Simulation summary

Calculations on the fcc Cu Σ5(210)[001] symmetric tilt grain boundary with substitutional Ge (30-site bicrystal, 3.6 Å wide at its narrowest, GBs every 12 Å, one Ge atom per 0.14 nm² of GB, strained along the GB normal at 0 K with lateral lattice constants fixed, ε = 0 at the pristine bicrystal length, positive = tensile) with DFT-r2SCAN yield a σ_n at ε = 18% of 10.6 GPa. Calculations on the Σ5 (310)[001] symmetric tilt grain boundary in CsCl-type NiAl (tension ⊥ GB, T = 0 K, fixed lateral cell, 112-site bicrystal, min. width 5.7 Å, GB–GB distance 13 Å, E_cut 450 eV, ε vs. clean bicrystal length, tension > 0) with RPBE yield a σ_n at ε = 0% of -0.1 GPa, a σ_n at ε = 3% of 5.5 GPa, a σ_n at ε = 6% of 9.8 GPa, a σ_n at ε = 9% of 13.2 GPa, a σ_n at ε = 12% of 15.9 GPa and a σ_n at ε = 15% of 17.5 GPa.